compound  symmetry  theory  lowest zone-centre optic mode frequency (negative when imaginary) [1/cm]
AgCu  P4/mmm  SevenNet-l3i5 (machine-learned potential)  40.79
CaHOAt  C2/m  PET-MAD-S 1.6 (machine-learned potential)  33.97
Li2CaBr4  C2/m  PBEsol  41.37
CoPt3  I4/mmm  PBEsol  108.7
Cs5AuAs2  R-3m  PET-OMat-S (machine-learned potential)  27.49
Sc3Rh  Pnma  PET-OMat-S (machine-learned potential)  17.27
Au2Cu3In  P-62m  PET-OMat-S (machine-learned potential)  66.92
Ru4Ir4Co  I4/mmm  PET-OMat-S (machine-learned potential)  112.5
Ti4Nb4Rh  I4/mmm  PBEsol  80.15
Zr4InSiC2  P-6m2  PBEsol  72.76
SrAgVTe3  P21/m  MACE-MPA-0 (machine-learned potential)  34.19
TiPd2In  P63/mmc  PET-MAD-S 1.6 (machine-learned potential)  61.72
Nb2Mo3  R-3m  MACE-MPA-0 (machine-learned potential)  191.3
WVO4  P-421m  PBEsol  145.0
Mg2Pd2In3  C2/m  PBEsol  49.22
KLiCu2Cl4  I222  MACE-MPA-0+D3(BJ) (machine-learned potential)  53.56
Y5GaAl4  P4/mmm  MACE-MPA-0 (machine-learned potential)  60.86
CaAg2Ga  R-3m  PET-OMat-S (machine-learned potential)  15.50
Mn2Fe5  P-1  MEAM (force field)  110.6
Zr2Ti2N3  C2/m  MACE-MPA-0 (machine-learned potential)  132.4
GaB2P3  Imm2  SevenNet-l3i5 (machine-learned potential)  139.2
Rh5Pt3  P4/mmm  PET-OMAD-S (machine-learned potential)  63.35
Hf2Zr2Nb3N7  C2/m  PBEsol  -136.1
SrRh2Al2  P4/nmm  PBEsol  68.82
Cr3C2  R-3c  MACE-MPA-0 (machine-learned potential)  66.76
ZrNb2CrC4  R3m  PET-OMat-S (machine-learned potential)  108.3
Mg3Y2Cu  P63/mmc  PBEsol  22.96
GaTaO4  Pbcn  MACE-MPA-0 (machine-learned potential)  79.88
Ti2Ag5  I4/mmm  EAM (force field)  50.47
Sc6Cu5Zn  Cmmm  PET-MAD-S 1.6 (machine-learned potential)  64.17
LaPtGeSi  P21/m  PET-OMat-S (machine-learned potential)  52.58
Nb2CoAl3  P63/mmc  SevenNet-l3i5 (machine-learned potential)  96.36